r²SCAN+D3(BJ) run on Al3PAs2 (No. 156) finished: K0 = 83 GPa
PET-OMat-S (machine-learned potential) run on PdPt2Ni9 (No. 123) finished: lowest zone-center optical phonon frequency (negative if imaginary) = 79.76 1/cm
PBE run on β-Si3N4, 9 GPa finished: hole effective mass mh* harmonically averaged over directions = 1.022 m0
PBE run on Pb2RuTiO6 (No. 87) finished: density of states N(E) averaged over approximately EF ± 0.2 eV = 0.275 states/eV per atom, electron spin polarization in an energy window around EF = -72.65 %, highest spin magnetic moment among all atomic sites = 1.346 Bohr magnetons
LDA run on TiP-type MoC finished: volume per atom = 10.1 Å^3/atom
LDA run on CaTaO3 (No. 221) finished: volume per atom = 12.3 Å^3/atom
PBE+D3(BJ) run on NiBr2 (No. 166), +2.4% equibiaxial strain in (0001), other strain components zero finished: highest spin magnetic moment among all atomic sites = 1.376 Bohr magnetons, strain energy per atom = 8.229 meV/atom, average in-plane stress (tensile positive) = 2.378 GPa [experimental value: unstrained NiBr2 (CdCl2 type, R-3m): ordered moment = 2 μB (for Ni)]
PBE run on HfNBr, ultrathin sheet finished: average nearest-neighbor distance = 2.386 Å, z_max − z_min of the atomic positions = 6.559 Å, unit cell dimension a = 3.625 Å, mean distance d_avg of the 12 nearest atoms from the Br site = 3.333 Å
PBEsol run on SiO2 (Cmcm) finished: CBM effective mass = 0.62 m0 [experimental value: SiO2 (amorphous): electron mass = 0.5 m_e (film, tunnelling effective mass, thermally grown thin oxide, Fowler-Nordheim tunnelling)]
r2SCAN run on brunogeierite (GeFe2O4), (110) biaxial strain, ε = +2.4% finished: total magnetic moment per atom = 1.14 Bohr magnetons per atom
PBE run on CoCl2, sheet, +2% uniaxial strain in its plane, at right angles to a shortest lattice vector finished: total magnetic moment per atom = 1.00 Bohr magnetons per atom
PBE run on SnSi3C4 (P-43m) finished: lowest zone-center optical phonon frequency (negative if imaginary) = 217.3 1/cm